Calculated properties

TiSnO4 (space group Pc); r2SCAN+rVV10; formation energy -2.64 eV/atom
SrCuH3 (space group Pm-3m); r2SCAN; volume 10.5 Å³/atom
InSiTe3 (space group P-31m); r2SCAN+rVV10 with independent particles and r2SCAN+rVV10's gap, where absorption reaches 1 per μm (remark: by direct transitions alone, 0.65 eV above the indirect gap); photon energy at which absorption reaches 1 per μm 1.30 eV
CsGaO2 (space group P-62c); r2SCAN; formation energy -1.99 eV/atom
MgPdTe (space group F-43m); r2SCAN+rVV10; magnetic moment 0.00 μB/atom
Na2TlBiSe4 (space group R-3m); r2SCAN; static dielectric constant 33.5
CsZr(OH)5 (space group Cm); r2SCAN; calculated band gap 4.62 eV
La2Lu3Pd2Ag2 (space group I4/mmm), element: La; PBEsol, harmonic; lowest optical phonon at Γ (negative if imaginary) by PBEsol 31 cm⁻¹; highest phonon at Γ without the LO shift by PBEsol 135 cm⁻¹; lowest phonon among the waves that double the cell (negative if imaginary) by PBEsol 15 cm⁻¹; most imaginary phonon (negative, or 0 if there is none) by PBEsol 0 cm⁻¹; top of the phonon spectrum by PBEsol 137 cm⁻¹; mean phonon frequency by PBEsol 81 cm⁻¹